ordered Mg0.75Cd0.25S [#215] / DFT-r2SCAN / shear modulus 20 GPa / elastic modulus (E) 54 GPa
Pt4Si [#129] / DFT-r2SCAN / shear modulus 71 GPa / elastic modulus (E) 194 GPa
trirutile-type Li2TiF6 / r²SCAN+rVV10 / shear modulus 34 GPa / elastic modulus (E) 85 GPa
Rb2AgTaS4 [#70] / r²SCAN+rVV10 / shear modulus 10 GPa / elastic modulus (E) 25 GPa
cubic K2SiF6 / r²SCAN+rVV10 / shear modulus 13 GPa / elastic modulus (E) 34 GPa
NaTaN2 [R-3m] / r²SCAN+rVV10 / shear modulus 111 GPa / elastic modulus (E) 267 GPa
K2GeF6 [#164] / r²SCAN+rVV10 / shear modulus 20 GPa / elastic modulus (E) 52 GPa
elpasolite Cs2LiYCl6 [#225] / r²SCAN+rVV10 / shear modulus 15 GPa / elastic modulus (E) 37 GPa
SmPtSi [I41md] / DFT-r2SCAN / shear modulus 44 GPa / elastic modulus (E) 119 GPa